DFT results

Compound & Space group & Theory & Result \\
\hline
YRuZn & Pnma & r²SCAN & bare conduction-electron plasma energy E$_p$ 3.07 eV; minimum principal-axis bare plasma energy ħω_p,min 2.16 eV; lowest-energy plasmon 12.47 eV; plasmonic FOM (−Re ε/Im ε) at 633 nm 0.15; solar absorptance of an opaque sample 37 %; T$_{vis}$ of a 10 nm film 17 % \\
Ca8Pd2Al & C2/m & r²SCAN & bare conduction-electron plasma energy E$_p$ 2.52 eV; minimum principal-axis bare plasma energy ħω_p,min 2.37 eV; lowest-energy plasmon 9.31 eV; plasmonic FOM (−Re ε/Im ε) at 633 nm 0.97; solar absorptance of an opaque sample 36 %; T$_{vis}$ of a 10 nm film 46 % \\
Ta$_4$AlC$_2$ & Cmcm & r²SCAN & bare conduction-electron plasma energy E$_p$ 3.44 eV; minimum principal-axis bare plasma energy ħω_p,min 2.57 eV; lowest-energy plasmon 22.16 eV; solar absorptance of an opaque sample 45 %; T$_{vis}$ of a 10 nm film 22 %; spectral width of the indefinite-permittivity range 0.00 eV \\
Y$_2$ScPdO & P4/mmm & r²SCAN & bare conduction-electron plasma energy E$_p$ 3.65 eV; minimum principal-axis bare plasma energy ħω_p,min 3.00 eV; lowest-energy plasmon 9.53 eV; solar absorptance of an opaque sample 50 %; T$_{vis}$ of a 10 nm film 30 %; spectral width of the indefinite-permittivity range 0.00 eV \\
Ca$_3$Ni$_7$B$_2$ & R-3m & r²SCAN & bare conduction-electron plasma energy E$_p$ 2.33 eV; minimum principal-axis bare plasma energy ħω_p,min 1.90 eV; lowest-energy plasmon 9.55 eV; plasmonic FOM (−Re ε/Im ε) at 633 nm 0.39; solar absorptance of an opaque sample 40 %; T$_{vis}$ of a 10 nm film 32 % \\
TiV$_2$B$_2$ & P4/mbm & r²SCAN & bare conduction-electron plasma energy E$_p$ 4.59 eV; minimum principal-axis bare plasma energy ħω_p,min 4.13 eV; lowest-energy plasmon 12.35 eV; solar absorptance of an opaque sample 44 %; T$_{vis}$ of a 10 nm film 20 %; spectral width of the indefinite-permittivity range 0.00 eV \\
Li$_3$Pt$_2$As & I4$_1$/amd & r²SCAN & bare conduction-electron plasma energy E$_p$ 3.94 eV; minimum principal-axis bare plasma energy ħω_p,min 3.24 eV; lowest-energy plasmon 12.86 eV; plasmonic FOM (−Re ε/Im ε) at 633 nm 0.04; solar absorptance of an opaque sample 43 %; T$_{vis}$ of a 10 nm film 23 % \\
La2Pd3AuSn2 & P3m1 & r²SCAN & bare conduction-electron plasma energy E$_p$ 4.08 eV; minimum principal-axis bare plasma energy ħω_p,min 2.81 eV; lowest-energy plasmon 12.18 eV; solar absorptance of an opaque sample 44 %; T$_{vis}$ of a 10 nm film 43 %; spectral width of the indefinite-permittivity range 0.00 eV \\
Ti$_2$Ir$_3$Al$_2$ & R-3m & r²SCAN & bare conduction-electron plasma energy E$_p$ 3.33 eV; minimum principal-axis bare plasma energy ħω_p,min 3.18 eV; lowest-energy plasmon 19.48 eV; solar absorptance of an opaque sample 51 %; T$_{vis}$ of a 10 nm film 23 %; spectral width of the indefinite-permittivity range 0.00 eV \\
TaMo$_2$Cr & P4mm & r²SCAN & bare conduction-electron plasma energy E$_p$ 5.82 eV; minimum principal-axis bare plasma energy ħω_p,min 5.40 eV; lowest-energy plasmon 11.25 eV; solar absorptance of an opaque sample 36 %; T$_{vis}$ of a 10 nm film 15 %; spectral width of the indefinite-permittivity range 0.00 eV \\
La2Au3Ga & Pmm2 & r²SCAN & bare conduction-electron plasma energy E$_p$ 3.68 eV; minimum principal-axis bare plasma energy ħω_p,min 3.14 eV; lowest-energy plasmon 12.10 eV; plasmonic FOM (−Re ε/Im ε) at 633 nm 0.55; solar absorptance of an opaque sample 39 %; T$_{vis}$ of a 10 nm film 37 % \\
Mo$_2$Rh & I4/mmm & r²SCAN & bare conduction-electron plasma energy E$_p$ 6.45 eV; minimum principal-axis bare plasma energy ħω_p,min 5.87 eV; lowest-energy plasmon 10.44 eV; plasmonic FOM (−Re ε/Im ε) at 633 nm 0.03; solar absorptance of an opaque sample 32 %; T$_{vis}$ of a 10 nm film 9 % \\
Ag$_2$Zn & I4/mmm & r²SCAN & bare conduction-electron plasma energy E$_p$ 9.17 eV; minimum principal-axis bare plasma energy ħω_p,min 9.00 eV; plasmonic FOM (−Re ε/Im ε) at 633 nm 6.9; solar absorptance of an opaque sample 12 %; T$_{vis}$ of a 10 nm film 51 %; spectral width of the indefinite-permittivity range 0.00 eV \\
Nb$_{12}$IrGa$_3$ & Pmmm & r²SCAN & bare conduction-electron plasma energy E$_p$ 2.97 eV; minimum principal-axis bare plasma energy ħω_p,min 2.60 eV; lowest-energy plasmon 20.05 eV; plasmonic FOM (−Re ε/Im ε) at 633 nm 0.18; solar absorptance of an opaque sample 34 %; T$_{vis}$ of a 10 nm film 15 % \\
AgAu4Sb & Cmmm & r²SCAN & bare conduction-electron plasma energy E$_p$ 6.74 eV; minimum principal-axis bare plasma energy ħω_p,min 6.06 eV; lowest-energy plasmon 10.03 eV; plasmonic FOM (−Re ε/Im ε) at 633 nm 0.51; solar absorptance of an opaque sample 29 %; T$_{vis}$ of a 10 nm film 20 % \\
Nb$_2$AuAl & P4/mmm & r²SCAN & bare conduction-electron plasma energy E$_p$ 5.21 eV; minimum principal-axis bare plasma energy ħω_p,min 3.89 eV; lowest-energy plasmon 17.13 eV; plasmonic FOM (−Re ε/Im ε) at 633 nm 0.20; solar absorptance of an opaque sample 38 %; T$_{vis}$ of a 10 nm film 26 % \\
IrPdSi$_2$ & Pmc2$_1$ & r²SCAN & bare conduction-electron plasma energy E$_p$ 3.82 eV; minimum principal-axis bare plasma energy ħω_p,min 2.42 eV; lowest-energy plasmon 20.34 eV; solar absorptance of an opaque sample 54 %; T$_{vis}$ of a 10 nm film 30 %; spectral width of the indefinite-permittivity range 0.00 eV \\
RbLi4Ag3F12 & Im-3 & r²SCAN & bare conduction-electron plasma energy E$_p$ 0.14 eV; lowest-energy plasmon 4.31 eV; interband transition threshold 3.06 eV; transparency bandwidth above the plasmon resonance 0.00 eV; solar absorptance of an opaque sample 89 %; T$_{vis}$ of a 10 nm film 94 % \\
Au$_3$InSb & Cmcm & r²SCAN & bare conduction-electron plasma energy E$_p$ 4.81 eV; minimum principal-axis bare plasma energy ħω_p,min 3.38 eV; lowest-energy plasmon 10.51 eV; plasmonic FOM (−Re ε/Im ε) at 633 nm 0.36; solar absorptance of an opaque sample 36 %; T$_{vis}$ of a 10 nm film 25 % \\
Sr$_2$Rh$_3$Si & R-3m & r²SCAN & bare conduction-electron plasma energy E$_p$ 4.12 eV; minimum principal-axis bare plasma energy ħω_p,min 3.81 eV; lowest-energy plasmon 9.18 eV; plasmonic FOM (−Re ε/Im ε) at 633 nm 0.18; solar absorptance of an opaque sample 42 %; T$_{vis}$ of a 10 nm film 24 % \\
V3Mn2Fe & P4/mmm & r²SCAN & bare conduction-electron plasma energy E$_p$ 4.62 eV; lowest-energy plasmon 15.61 eV; solar absorptance of an opaque sample 45 %; T$_{vis}$ of a 10 nm film 23 %; spectral width of the indefinite-permittivity range 0.00 eV; avg. Im ε$_{inter}$ for λ from 800 to 2500 nm 29 \\
awaruite (FeNi$_3$) & - & r²SCAN & bare conduction-electron plasma energy E$_p$ 6.76 eV; lowest-energy plasmon 11.56 eV; plasmonic FOM (−Re ε/Im ε) at 633 nm 0.43; solar absorptance of an opaque sample 32 %; T$_{vis}$ of a 10 nm film 15 %; avg. Im ε$_{inter}$ for λ from 800 to 2500 nm 25 \\
MnZn & P4/nmm & r²SCAN & bare conduction-electron plasma energy E$_p$ 5.53 eV; minimum principal-axis bare plasma energy ħω_p,min 5.33 eV; lowest-energy plasmon 13.51 eV; plasmonic FOM (−Re ε/Im ε) at 633 nm 0.08; solar absorptance of an opaque sample 41 %; T$_{vis}$ of a 10 nm film 30 % \\
Ta$_3$Nb$_4$Ru & P4/mmm & r²SCAN & bare conduction-electron plasma energy E$_p$ 6.44 eV; minimum principal-axis bare plasma energy ħω_p,min 4.44 eV; lowest-energy plasmon 21.67 eV; plasmonic FOM (−Re ε/Im ε) at 633 nm 0.38; solar absorptance of an opaque sample 33 %; T$_{vis}$ of a 10 nm film 21 % \\
Mg$_2$Au$_4$ZnGe & R-3m & r²SCAN & bare conduction-electron plasma energy E$_p$ 6.45 eV; minimum principal-axis bare plasma energy ħω_p,min 6.00 eV; lowest-energy plasmon 12.09 eV; plasmonic FOM (−Re ε/Im ε) at 633 nm 0.63; solar absorptance of an opaque sample 25 %; T$_{vis}$ of a 10 nm film 13 % \\
Hf$_2$Cd & I4/mmm & r²SCAN & bare conduction-electron plasma energy E$_p$ 3.67 eV; minimum principal-axis bare plasma energy ħω_p,min 3.42 eV; lowest-energy plasmon 13.53 eV; plasmonic FOM (−Re ε/Im ε) at 633 nm 0.02; solar absorptance of an opaque sample 43 %; T$_{vis}$ of a 10 nm film 24 % \\
TaRhB$_2$ & Pnma & r²SCAN & bare conduction-electron plasma energy E$_p$ 3.27 eV; minimum principal-axis bare plasma energy ħω_p,min 2.44 eV; lowest-energy plasmon 22.82 eV; solar absorptance of an opaque sample 42 %; T$_{vis}$ of a 10 nm film 20 %; spectral width of the indefinite-permittivity range 0.00 eV \\
CaAg$_4$Al$_2$ & I4/mmm & r²SCAN & bare conduction-electron plasma energy E$_p$ 5.68 eV; minimum principal-axis bare plasma energy ħω_p,min 5.04 eV; lowest-energy plasmon 10.65 eV; plasmonic FOM (−Re ε/Im ε) at 633 nm 0.57; solar absorptance of an opaque sample 31 %; T$_{vis}$ of a 10 nm film 26 % \\
La$_3$N$_2$S & P-3m1 & r²SCAN & bare conduction-electron plasma energy E$_p$ 3.30 eV; minimum principal-axis bare plasma energy ħω_p,min 1.56 eV; lowest-energy plasmon 1.53 eV; interband transition threshold 0.47 eV; transparency bandwidth above the plasmon resonance 0.83 eV; solar absorptance of an opaque sample 64 % \\
LaCu$_4$Ag & F-43m & r²SCAN & bare conduction-electron plasma energy E$_p$ 3.47 eV; lowest-energy plasmon 10.41 eV; plasmonic FOM (−Re ε/Im ε) at 633 nm 0.09; solar absorptance of an opaque sample 41 %; T$_{vis}$ of a 10 nm film 26 %; avg. Im ε$_{inter}$ for λ from 800 to 2500 nm 32 \\
SrCa$_2$Mg & P4mm & r²SCAN & bare conduction-electron plasma energy E$_p$ 4.04 eV; lowest-energy plasmon 8.67 eV; plasmonic FOM (−Re ε/Im ε) at 633 nm 1.5; solar absorptance of an opaque sample 28 %; T$_{vis}$ of a 10 nm film 60 %; spectral width of the indefinite-permittivity range 0.00 eV \\
MoZn & P2$_1$/m & r²SCAN & bare conduction-electron plasma energy E$_p$ 4.36 eV; minimum principal-axis bare plasma energy ħω_p,min 3.77 eV; lowest-energy plasmon 18.55 eV; solar absorptance of an opaque sample 41 %; T$_{vis}$ of a 10 nm film 16 %; spectral width of the indefinite-permittivity range 0.00 eV \\